Simulation summary

crystal, space group, case, method, remark, result
Ta2LuYO8, "C2, no. 5", -, DFT-PBEsol, -, static dielectric constant 19.7
SnCr2, "I4/mmm, no. 139", -, PET-OMat-S (machine-learned potential), without LO-TO splitting, highest zone-center phonon 296 cm-1
AlLiCs2Cl6, "Fm-3m, no. 225", at a pressure of 0.5 GPa, DFT-HSE06, -, theoretical band gap 5.34 eV
SnMg3S4, "P4/mmm, no. 123", "+3.6% shear, axes [100] and [001]", DFT-HSE06, -, theoretical band gap 0.00 eV